Crystal & Symmetry & Method & Remark & ΔE$_{f}$ [eV/atom] & expt. \\
\hline
MoAu & No. 67 & PET-OMAD-S (machine-learned potential) & - & 0.10 & - \\
ordered YTe$_{0.5}$Se$_{0.5}$ & No. 99 & optB88-vdW & - & -1.58 & - \\
Bi2Te2Se & P21/m & LDA & - & -0.15 & Bi2Te2Se (R-3m): formation enthalpy = -112 kJ/mol \\
ordered In$_{0.4}$Ga$_{0.4}$Al$_{0.2}$As & No. 119 & LDA & doubtful: it includes the strain energy of another functional's geometry & -0.29 & - \\
Ti$_{2}$Co$_{3}$Al & No. 166 & PET-OMat-S (machine-learned potential) & - & -0.42 & - \\
Hf4RhCd & P4/mmm & r²SCAN & - & -0.38 & - \\
Pb$_{6}$Bi$_{3}$IBr$_{2}$ & No. 12 & SevenNet-l3i5 (machine-learned potential) & - & -0.32 & - \\
Al$_{4}$BSb$_{5}$ & No. 44 & GGA-PBEsol & - & 0.05 & - \\